Calculated properties

| formula | space group | method | result |
|---|---|---|---|
| orthorhombic CrPSe2S | Fdd2 | PBE | net moment 0.6 μB/atom |
| tetragonal Rb-Sn compound Rb4Sn9 | I4mm | PBE | net moment 0.0 μB/atom |
| Ca2HgAs2 | Cmc21 | HSE06 | net moment 0.0 μB/atom |
| orthorhombic lutetium chromium oxide LuCrO3 | Pnma | r2SCAN+U | weak magnetisation μ0M 23.7 mT |